| formula | space group | system | experimental value | method | computed band gap Eg [eV] |
|---|---|---|---|---|---|
| ReO3-type tungstic oxide | - | (001)-plane biaxial strain: +0.5% | unstrained WO3 (P21/c): band gap = 2.7 eV (indirect) | HSE06@PBE | 2.18 |
| TaMoS4 | P-3m1 | +1.6% biaxial strain in the (10-10) plane, other dimensions held | - | PBE+D3(BJ) | 0.00 |
| Au₂ZnGeS₄ | I4̄2m | constrained to the Au₂ZnSnS₄ lattice | - | WC | 0.00 |
| monoclinic HfO2 | P21/c | +1.5% biaxial strain in the (001) plane | unstrained HfO2 (monoclinic, P21/c): band gap = 5.8 eV | HSE06@PBE | 5.83 |